First-principles data

Compound & System & Theory & Remark & Result \\
\hline
low-density amorphous InGaZnO$_4$ (5.53 g/cm³) & In atom (neighbours O at 2.06, 2.19, 2.24 and 2.32 Å; H at 1.73 Å; nearest metal Zn at 2.94 Å; 1.73 Å from the defect) at an O vacancy holding one H (charge +1; as H on metal; the missing O was bonded to 3 Ga and 1 Zn; nearest metals Ga at 2.1 Å, Zn at 2.2 Å, Ga at 2.4 Å, Ga at 2.5 Å and Ga at 3.1 Å) & r²SCAN ΔSCF & not checked against measurements; a learned potential made the glass; the structure isn't a minimum in HSE06; without the cell's charged background, about 0.2 eV higher per unit of positive charge & indium 3d core-level binding energy minus its mean value in the film without defects 0.22 eV \\
amorphous In-Ga-Zn oxide (In:Ga:Zn = 5:1:3) & In atom (neighbours O at 2.04, 2.05, 2.05, 2.24 and 2.51 Å; nearest metal Ga at 3.22 Å; 2.28 Å from the defect) at an O vacancy (charge +2; the missing O was bonded to 3 In and 1 Zn; nearest metals In at 2.3 Å, In at 2.7 Å, Zn at 2.7 Å, In at 2.8 Å and In at 3.4 Å) & r²SCAN ΔSCF & not checked against measurements; a learned potential made the glass; includes a lasting rearrangement of the glass; without the cell's charged background, about 0.2 eV higher per unit of positive charge & indium 3d core-level binding energy minus its mean value in the film without defects 0.16 eV \\
amorphous HfO$_2$/amorphous InGa$_3$Zn$_2$O$_8$ heterostructure & In atom (bonded to 6 O at 2.03 to 2.48 Å; 3.9 Å from the defect's centre; 3.6 Å into the amorphous InGa3Zn2O8 from the interface) at C on O's site with added H (charge +3; 0.7 Å into the amorphous InGa3Zn2O8 from the interface) in a stack & HSE06 ΔSCF & atoms' shifts narrowly missed their lab check; one small model of the interface; includes a wider rearrangement of the stack; atoms move off their sites; a lower structure may be missing & ΔBE (In 3d, same atom, with defect minus without) 0.60 eV \\
amorphous In-Ga oxide (In:Ga = 1:5) & In atom (with a share of the trapped electrons; neighbours O at 2.14, 2.26, 2.36 and 2.56 Å; nearest metal Ga at 2.58 Å; 4.13 Å from the defect) at interstitial H (charge -1; as a hydroxyl; nearest metals Ga at 2.6 Å, Ga at 2.6 Å, Ga at 2.7 Å, Ga at 2.8 Å and Ga at 2.8 Å) & r²SCAN ΔSCF & not checked against measurements; a learned potential made the glass; metals trap two of the electrons, and in HSE06 such forms are almost never as stable as charge +1; includes a lasting rearrangement of the glass; without the cell's charged background, about 0.2 eV higher per unit of positive charge & indium 3d core-level binding energy minus its mean value in the film without defects -0.20 eV \\
amorphous In-Ga-Zn oxide (In:Ga:Zn = 2:1:3) & In atom (neighbours O at 2.09, 2.13, 2.19, 2.22, 2.33 and 2.36 Å; nearest metal Ga at 3.24 Å), defect-free, quenched sample 1 & r²SCAN ΔSCF & not checked against measurements; a learned potential made the glass & indium 3d core-level binding energy minus its mean value in the film without defects 0.08 eV \\
a-InGaZnO (In:Ga:Zn = 4:1:1) & In atom (with a share of the trapped electrons; neighbours O at 2.04, 2.14, 2.17 and 2.21 Å; nearest metal In at 3.14 Å; 1.96 Å from the defect) at an O vacancy (charge 0; the missing O was bonded to 4 In; nearest metals In at 1.6 Å, In at 2.0 Å, In at 2.2 Å, In at 2.6 Å and Ga at 3.7 Å) & r²SCAN ΔSCF & not checked against measurements; a learned potential made the glass; it may ionize in a larger cell & indium 3d core-level binding energy minus its mean value in the film without defects -0.42 eV \\
a-InGaZnO (In:Ga:Zn = 5:1:6) & In atom (neighbours O at 2.04, 2.06, 2.06 and 2.06 Å; nearest metal Zn at 3.08 Å; 2.31 Å from the defect) at an O vacancy (charge +2; the missing O was bonded to 2 In and 2 Zn; nearest metals In at 2.2 Å, Zn at 2.2 Å, Zn at 2.2 Å, In at 2.3 Å and Zn at 3.6 Å) & LAK ΔSCF on r²SCAN geometries & not checked against measurements; a learned potential made the glass; includes a lasting rearrangement of the glass; without the cell's charged background, about 0.2 eV higher per unit of positive charge & indium 3d core-level binding energy minus its mean value in the film without defects -0.01 eV \\
bixbyite In$_2$O$_3$ & complex of an interstitial H atom and a Si dopant on an In site, charge +2, on the In site with 6 O at 2.13 to 2.23 Å, atom: In with 6 O at 2.08 to 2.57 Å, 3.8 Å from the defect & PBEsol ΔSCF on r²SCAN geometries & such values missed their lab check, which had only other elements & In 3d XPS chemical shift vs. the equivalent site in the defect-free crystal 0.84 eV; In 3d XPS chemical shift vs. the mean of all indium sites in the defect-free crystal 0.85 eV \\
a-InGaZnO (In:Ga:Zn = 3:1:2) & In atom (with a share of the trapped electrons; neighbours O at 2.12, 2.16, 2.25, 2.25 and 2.26 Å; nearest metal In at 2.82 Å; 2.38 Å from the defect) at an O vacancy holding one H (charge -1; as H on metal; the missing O was bonded to 3 In and 1 Zn; nearest metals Zn at 1.7 Å, In at 2.1 Å, In at 2.4 Å, In at 2.5 Å and In at 3.5 Å) & HSE06 ΔSCF on r²SCAN geometries & not checked against measurements; a learned potential made the glass; it may ionize in a larger cell; metals trap two of the electrons, and in HSE06 such forms are almost never as stable as charge +1; without the cell's charged background, about 0.2 eV higher per unit of positive charge & indium 3d core-level binding energy minus its mean value in the film without defects -0.76 eV \\
a-InGaZnO (In:Ga:Zn = 2:1:2) & In atom (with a share of the trapped electrons; neighbours O at 2.16, 2.26, 2.28, 2.34 and 2.65 Å; nearest metal Ga at 2.59 Å; 4.85 Å from the defect) at interstitial H (charge -1; as a hydroxyl; nearest metals Zn at 2.3 Å, Ga at 2.5 Å, Ga at 2.5 Å, Zn at 2.6 Å and Zn at 2.8 Å) & r²SCAN ΔSCF & not checked against measurements; a learned potential made the glass; metals trap two of the electrons, and in HSE06 such forms are almost never as stable as charge +1; without the cell's charged background, about 0.2 eV higher per unit of positive charge & indium 3d core-level binding energy minus its mean value in the film without defects -0.14 eV \\
amorphous In-Zn mixed oxide with a molar In-to-Zn ratio of 1:1 & In atom (with a share of the trapped electrons; neighbours O at 2.09, 2.12 and 2.34 Å; nearest metal Zn at 2.95 Å; 3.65 Å from the defect) at interstitial H (charge -1; as a hydroxyl; nearest metals Zn at 2.7 Å, In at 2.7 Å, In at 2.8 Å, Zn at 2.8 Å and In at 3.0 Å) & LAK ΔSCF on r²SCAN geometries & not checked against measurements; a learned potential made the glass; it may ionize in a larger cell; metals trap two of the electrons, and in HSE06 such forms are almost never as stable as charge +1; includes a lasting rearrangement of the glass; without the cell's charged background, about 0.2 eV higher per unit of positive charge & indium 3d core-level binding energy minus its mean value in the film without defects -0.09 eV \\
amorphous In-Ga mixed oxide with a molar In-to-Ga ratio of 3:1 & In atom (with a share of the trapped electrons; neighbours O at 2.12, 2.13, 2.14 and 2.34 Å; nearest metal In at 3.00 Å; 1.79 Å from the defect) at an O vacancy (charge 0; the missing O was bonded to 3 In; nearest metals In at 1.8 Å, In at 2.2 Å, In at 2.3 Å, In at 2.8 Å and Ga at 3.8 Å) & HSE06 ΔSCF on r²SCAN geometries & not checked against measurements; a learned potential made the glass & indium 3d core-level binding energy minus its mean value in the film without defects -0.28 eV \\
amorphous Al$_2$O$_3$/amorphous In$_3$GaZn$_2$O$_8$ heterostructure & In atom (bonded to 5 O at 2.05 to 2.17 Å; 2.2 Å from the defect's centre; 1.1 Å into the amorphous In3GaZn2O8 from the interface) at an O vacancy (charge +2; 0.1 Å into the amorphous In3GaZn2O8 from the interface) in a stack & HSE06 ΔSCF & atoms' shifts narrowly missed their lab check; one small model of the interface; includes a wider rearrangement of the stack; atoms move off their sites & ΔBE (In 3d, same atom, with defect minus without) 0.05 eV \\
amorphous In-Ga mixed oxide with a molar In-to-Ga ratio of 1:1 & In atom (with a share of the trapped electrons; neighbours O at 2.06, 2.20, 2.32, 2.38 and 2.46 Å; nearest metal In at 2.96 Å; 2.99 Å from the defect) at interstitial H (charge -1; as a hydroxyl; nearest metals In at 2.4 Å, In at 2.5 Å, Ga at 2.8 Å, In at 2.9 Å and In at 3.0 Å) & LAK ΔSCF on r²SCAN geometries & not checked against measurements; a learned potential made the glass; it may ionize in a larger cell; metals trap two of the electrons, and in HSE06 such forms are almost never as stable as charge +1; includes a lasting rearrangement of the glass; without the cell's charged background, about 0.2 eV higher per unit of positive charge & indium 3d core-level binding energy minus its mean value in the film without defects -0.70 eV \\
a-InGaZnO (In:Ga:Zn = 1:1:4) & In atom (with a share of the trapped electrons; neighbours O at 2.13, 2.13 and 2.14 Å; nearest metal In at 2.76 Å; 3.46 Å from the defect) at interstitial H (charge -1; as a hydroxyl; nearest metals Zn at 2.4 Å, Zn at 2.4 Å, Ga at 3.1 Å, In at 3.4 Å and Ga at 3.4 Å) & r²SCAN ΔSCF & not checked against measurements; a learned potential made the glass; metals trap two of the electrons, and in HSE06 such forms are almost never as stable as charge +1; without the cell's charged background, about 0.2 eV higher per unit of positive charge & indium 3d core-level binding energy minus its mean value in the film without defects -0.25 eV \\
amorphous SiO2 on amorphous InGaZnO4 & In atom (bonded to 5 O at 1.99 to 2.34 Å; 2.9 Å from the defect's centre; 0.5 Å into the amorphous SiO2 from the interface) at an O vacancy with added Cl (charge +1; 0.6 Å into the amorphous InGaZnO4 from the interface) in a stack & r²SCAN ΔSCF on HSE06 geometries & atoms' shifts narrowly missed their lab check; one small model of the interface; includes a wider rearrangement of the stack; includes this model's interface dipole & ΔBE(In 3d) vs. the interior mean of defect-free amorphous InGaZnO$_4$ 0.50 eV \\